With PBEsol on HSE06 geometries, we obtain for a missing In atom (v_In) in bixbyite In2O3 (space group Ia-3) (charge +1, spin 1, on the In site with 6 O at a mean 2.19 Å, about C1 symmetry, nucleus: In with 6 O at 2.13 to 2.20 Å, 2.17 Å from the atom with the most spin) (remark: a lower, rearranged state exists; the state is in doubt) an indium-115 quadrupole coupling constant eQV_zz/h of -114 MHz and a Voronoi spin population of the atom of -0.002 electrons.

With hybrid DFT (HSE06), we obtain for a Zn-on-In antisite defect (Zn_In) in InGaZnO4 (space group P2/m) (Ga and Zn ordered in rows, charge +1, spin 1, on the In site with 6 O at a mean 2.19 Å, about Cs symmetry, nucleus: In with 6 O at 2.16 to 2.23 Å, 3.86 Å from the atom with the most spin, mean of 2 alike) an indium-115 quadrupole coupling constant eQV_zz/h of 149 MHz, a η_EFG of 0.25, a Voronoi spin population of the atom of -0.002 electrons, a site-projected net spin of s character (PAW sphere) of -0.002 electrons, a p-orbital spin population in the atom's PAW sphere of -0.002 electrons and a d-projected spin magnetization within the atom's PAW sphere of 0.001 electrons.